Q: What does HSE06 give for the cesium cobalt tantalum sulfide CsCo$_2$TaS$_6$ (space group P-31m)?
A: The theoretical band gap is 1.6 eV.

Task: estimate the r²SCAN+U result for the lithium cobalt aluminum oxide LiCo$_2$AlO$_4$ (space group Cmmm).
Answer: bulk modulus 177 GPa, shear modulus 88 GPa and Young's modulus 226 GPa

Task: estimate the a learned potential, quasi-harmonic to first order, on a structure that the potential relaxed and DFT didn't result for the zirconium tantalum iridium sulfide Zr$_3$Ta$_2$Ir$_3$S (space group P6$_3$/mcm).
Answer: mean linear thermal expansion at 300 K by a learned potential 7.2 10⁻⁶/K, mean linear thermal expansion from 300 to 1000 K by a learned potential 7.4 10⁻⁶/K, mean Grüneisen parameter at 300 K by a learned potential 1.99, thermal pressure coefficient at 300 K by a learned potential 4.48 MPa/K, thermal expansion along a at 300 K by a learned potential 6.1 10⁻⁶/K and thermal expansion along b at 300 K by a learned potential 6.1 10⁻⁶/K

Q: What does r²SCAN+rVV10 give for intermetallic Ca$_3$Zn$_2$Ga$_2$ (space group C2/m)?
A: The spin polarisation of the current, negative for the minority spin is 0.0 %, the root-mean-square Fermi velocity is 4.01 10⁵ m/s, the lowest plasma frequency of any direction is 1.74 eV, the resistivity times mean free path is 29.4 10⁻¹⁶ Ω m², the resistivity times mean free path, along the best axis is 20.9 10⁻¹⁶ Ω m² and the resistivity times mean free path, along the worst axis is 66.3 10⁻¹⁶ Ω m².

Q: What does r²SCAN give for the yttrium platinum silicide Y$_4$Pt$_3$Si (space group Pmn2$_1$)?
A: The root-mean-square Fermi velocity is 2.09 10⁵ m/s.

Task: estimate the Boltzmann equation in PET-MAD, on a structure that the potential relaxed and DFT didn't result for PtGeO$_4$ (space group P2/m) (temperature: 300).
Answer: mean lattice thermal conductivity at 300 K by the Boltzmann equation in a learned potential 31.30 W/(m K), lattice thermal conductivity in its best direction at 300 K by the Boltzmann equation in a learned potential 48.72 W/(m K), lattice thermal conductivity in its worst direction at 300 K by the Boltzmann equation in a learned potential 20.72 W/(m K), ratio of the best direction's lattice thermal conductivity to the worst's at 300 K by the Boltzmann equation in a learned potential 2.35, mean lattice thermal conductivity with one isotope of each element at 300 K by the Boltzmann equation in a learned potential 31.90 W/(m K) and mean width of the phonons, as a share of their frequency, at 300 K by the Boltzmann equation in a learned potential 1.1 %

Q: What does r²SCAN give for the zirconium niobium phosphide ZrNbP (space group P-62m)?
A: The magnetic moment is 0.0 μB/atom.

Q: What does HSE06 give for MoSi$_2$O$_7$ (space group C2)?
A: The theoretical band gap is 5.4 eV.

Task: estimate the PBEsol, Reuss's bound at 300 K result for intermetallic Yb$_2$InPb$_2$ (space group Cmmm).
Answer: Reuss bulk modulus at 300 K by PBEsol 42.2 GPa

Task: estimate the r²SCAN, of the electrons alone, at long wavelengths result for BaNb$_2$Si$_3$O$_{12}$ (space group P2$_1$3).
Answer: refractive index 1.850 and birefringence 0.000

As measured, ZnSiO3 (R-3) has a density of 5.253 g/cm³ (ilmenite, X-ray density, powder X-ray diffraction).
Task: estimate the r²SCAN result for ilmenite-type ZnSiO$_3$ (space group R-3).
Answer: density 5.24 g/cm³, energy above competing phases 115 meV/atom and cohesive energy 5.31 eV/atom

Q: What does PBEsol give for the magnesium molybdenum carbide Mg$_2$Mo$_3$C (space group P4$_1$32)?
A: The density is 6.85 g/cm³ and the states at Fermi level is 0.35 per eV per atom.

Task: estimate the r²SCAN result for the calcium germanide CaGe$_2$ (space group I4$_1$/amd).
Answer: magnetic moment 0.0 μB/atom

Q: What does PBEsol, for the best-conducting or the mean polarisation give for SrPd2Ga (space group R-3m) (wavelength: 800, thickness: 10) (remark: above a zero of ε1 at 6.43 eV that is too damped to count)?
A: The energy of the lowest plasmon for the best-conducting or the mean polarisation is 10.11 eV.

Q: What does r²SCAN give for the gallium aluminum vanadium oxide GaAlV$_2$O$_8$ (space group Cm)?
A: The magnetic moment is 0.0 μB/atom.

Q: What does r²SCAN+rVV10 give for the lutetium platinum telluride Lu$_5$PtTe$_4$ (space group R-3m)?
A: The magnetic moment is 0.0 μB/atom.

Task: estimate the r²SCAN+rVV10 result for the sodium tin antimonide Na$_4$SnSb$_3$ (space group Pmm2).
Answer: least plasma energy over polarisations 1.88 eV, share of sunlight that a flat surface absorbs 42 %, plasmonic quality −ε1/ε2 at 633 nm 0.76 and reflectance at 633 nm 55 %

Q: What does a learned potential, Reuss's bound at 300 K, on a structure that the potential relaxed and DFT didn't give for intermetallic Ca$_3$Mg$_4$Ir$_3$ (space group Im-3m)?
A: The Reuss bulk modulus at 300 K by a learned potential is 58.2 GPa.

Q: What does HSE06 give for the sodium hafnium nitride NaHf$_2$N$_3$ (space group Cmcm)?
A: The volume is 15 Å³/atom.

Task: estimate the r²SCAN result for the lanthanum iridium germanide LaIrGe$_2$ (space group Cmcm).
Answer: formation energy -0.9 eV/atom

Q: What does r²SCAN give for CaNiAsH$_2$ (space group P-6m2)?
A: The resistivity at 300 K of a square wire 8 nm wide in r2SCAN is 30.8 μΩ cm.

Task: estimate the r²SCAN result for the barium gold antimonide BaAuSb (space group P6$_3$/mmc).
Answer: plasmonic quality −ε1/ε2 at 633 nm 0.00, reflectance at 633 nm 51 %, transmittance of daylight through a film 10 nm thick 24 %, contrast of the reflectance between polarisations at 633 nm 8 points, mean ε2 of the transitions between bands from 800 to 2500 nm 8.7 and mean absorption of a small sphere in water from 700 to 1350 nm 2.2 μm² per μm³

Q: What does PBEsol, quasi-harmonic to first order give for L12 NaPb$_3$?
A: The mean linear thermal expansion at 300 K by PBEsol is 23.9 10⁻⁶/K and the mean Grüneisen parameter at 300 K by PBEsol is 1.88.

Q: What does r²SCAN give for intermetallic ScAuAl (space group P-62c)?
A: The formation energy is -0.8 eV/atom.

Q: What does r²SCAN give for SrPtIn4 (space group Cmcm)?
A: The volume is 25 Å³/atom.

Task: estimate the r²SCAN+rVV10 result for GaTeCl (space group Cmc2$_1$).
Answer: energy above competing phases -51 meV/atom

Q: What does r²SCAN+rVV10 give for TlBSe3 (space group Cc)?
A: The static dielectric constant is 20.

Task: estimate the r²SCAN+rVV10 result for PoBr2 (space group P21/c).
Answer: density 6.01 g/cm³, energy above competing phases 74 meV/atom and cohesive energy 2.17 eV/atom

Task: estimate the r²SCAN, from the optical spectrum result for intermetallic Na$_7$HgCd (space group F222).
Answer: plasma energy of the free electrons 5.28 eV

Task: estimate the r²SCAN, from the optical spectrum result for intermetallic Ca$_3$MgPd (space group Pm-3m).
Answer: plasma energy of the free electrons 4.15 eV

Task: estimate the an independent-particle absorption spectrum (r²SCAN, shifted to HSE06's gap) result for SbSeBr (space group Pnma) (remark: by direct transitions alone, 0.37 eV above the indirect gap).
Answer: photon energy at which absorption reaches 1 per μm 2.22 eV

Task: estimate the PBEsol result for intermetallic Sc$_3$TcOs$_4$ (space group Im-3m).
Answer: volume 15 Å³/atom